bare Cu2O(111), N atom (in C8H21N2Si; bonded to 2 C and Si, and to Cu of the surface) of reacted SiH2(NEt2)2 (split into C8H21N2Si (on Cu and O) and H (on Cu)), coverage 0.81 per nm² by r2SCAN ΔSCF on r2SCAN+rVV10 geometries (remark: its lab check passed, but had no case like this; another termination may be more stable; the surface is metastable, as it has a lower form; includes a rearrangement of the slab; other products may be lower) => core-level N 1s binding energy (from the vacuum level of the adsorbate-free surface, calibrated to one measured line) 404.83 eV
clean (100)-oriented TiN surface, N atom (in H6NSi2; bonded to 2 Si, and to Ti of the surface) of the adsorbed product of the step SiH3(NSi2H6) → SiH3* + NSi2H6*, coverage 0.86 per nm² by PBEsol ΔSCF on r2SCAN+rVV10 geometries (remark: its lab check passed, but had no case like this; the program warned about the relaxation's electronic state; the product may have lower forms) => core-level N 1s binding energy (from the Fermi level, calibrated to one measured line) 397.80 eV, core-level N 1s binding-energy shift (relative to the substrate's own line) 0.37 eV
bare monoclinic ZrO2(-111), N atom (in C2H6N; bonded to 2 C, and to Zr of the surface; N-C 1.44 to 1.45 Å, N-surface Zr 2.09 Å) of the adsorbed product of the step Hf(NMe2)3* → Hf(NMe2)2* + NMe2* (earlier: Hf(NMe2)4 dissociates at its bond to NMe2), coverage 0.75 per nm² by PBEsol ΔSCF on r2SCAN+rVV10 geometries (remark: its lab check passed, but had no case like this; the product may have lower forms) => core-level N 1s binding energy (from the vacuum level of the adsorbate-free surface, calibrated to one measured line) 402.29 eV
amorphous Ta2O5 with 4.7 OH per nm², N atom (in C5H16NSi, which has no bond to the surface; bonded to H, 2 C and Si; donating an H bond to O) of reacted SiMe3(NMe2) (turned into C5H16NSi (with H from the slab, with no bond to the surface)), coverage 0.79 per nm² by HSE06 ΔSCF on r2SCAN+rVV10 geometries (remark: its lab check passed, but had no case like this; one small patch, and a learned potential made the glass; the surface is metastable, as it has a lower form; other products may be lower) => core-level N 1s binding energy (from the vacuum level of the adsorbate-free surface, calibrated to one measured line) 405.94 eV
GaN(10-10) surface with every topmost Ga capped by one NH2 and every topmost N by one H, surface N atom (bonded to 2 H and Ga, and to Hf of the adsorbate; donating an H bond to N; 0.1 Å above the adsorbate-free surface's top heavy atom) beside the adsorbed product of the step N-H* + Hf(NMe2)4 → N-Hf(NMe2)3* + HNMe2, coverage 1.01 per nm² by r2SCAN ΔSCF on r2SCAN+rVV10 geometries (remark: its lab check passed, but had no case like this; the product may have lower forms) => core-level N 1s binding energy (from the vacuum level of the adsorbate-free surface, calibrated to one measured line) 402.33 eV, core-level N 1s binding-energy shift (relative to the substrate's own line) 1.26 eV, initial-state part of the N 1s shift (relative to the substrate's own line) 0.00 eV, final-state (screening) part of the N 1s shift (relative to the substrate's own line) 1.26 eV
bare (0001) face of beta-Si3N4, N atom (bonded to 2 C and Hf, and to Si of the surface; one of 2 alike) of intact adsorbed HfCp(NMe2)3, coverage 0.67 per nm² by HSE06 ΔSCF on r2SCAN+rVV10 geometries (remark: its lab check passed, but had no case like this; the surface is metastable, as it has a lower form; partly dissociated, with a bond stretched by over 18%; at best metastable, as a reacted form is lower) => core-level N 1s binding energy (from the vacuum level of the adsorbate-free surface, calibrated to one measured line) 404.84 eV, core-level N 1s binding-energy shift (relative to the substrate's own line) 2.18 eV
a-InGaZnO4 (6.9 OH/nm²), N atom (in C6H19N3OTa; bonded to 2 C and Ta, and to Ga of the surface) of the adsorbed product of the step O-Ta(NMe2)4* + H2O → O-Ta(NMe2)3(OH)* + HNMe2 (earlier: Ta(NMe2)5 binds at O-H and loses NMe2 as HNMe2), coverage 0.86 per nm² by PBEsol ΔSCF on r2SCAN+rVV10 geometries (remark: its lab check passed, but had no case like this; one small patch, and a learned potential made the glass; the surface is metastable, as it has a lower form; the product may have lower forms) => core-level N 1s binding energy (from the vacuum level of the adsorbate-free surface, calibrated to one measured line) 403.30 eV
clean Ge(100)-p(2×2) with buckled dimers, N atom (bonded to H and 2 Si, and to Ge of the surface) of intact adsorbed SiMe3(NHSiMe3), coverage 0.78 per nm² by PBEsol ΔSCF on r2SCAN+rVV10 geometries (remark: its lab check passed, but had no case like this) => core-level N 1s binding energy (from the vacuum level of the adsorbate-free surface, calibrated to one measured line) 403.76 eV